Calculated properties

crystal & case & functional & remark & core-level Ru 3d5/2 binding energy (from the Fermi level, calibrated to one measured line) [eV] & core-level Ru 3d5/2 binding-energy shift (relative to the substrate's own line) [eV] \\
\hline
pristine Ru(0001) & surface Ru atom (bonded to 9 Ru, and to C of the adsorbate; 0.1 Å above the adsorbate-free surface's top heavy atom; one of 2 alike) beside reacted RuCpEt(CO)2 (split into C8H10ORu (on Ru) and CO (on Ru)), adsorbed at an areal density of 0.99/nm² & RPBE ΔSCF on r2SCAN+rVV10 geometries & its lab check passed, but had no case like this; other products may be lower & 279.60 & -0.40 \\